Simulation summary

compound  symmetry  theory  crystal density [g/cc]  mean NN distance [angstrom]  length of lattice vector a [angstrom]  b lattice parameter [angstrom]  c-axis lattice parameter [angstrom]  average distance from Zr to its 12 nearest neighbors [angstrom]
Mg5Zr3Ta  Imm2  DFT-r2SCAN  4.820  2.971  3.881  10.15  10.07  3.146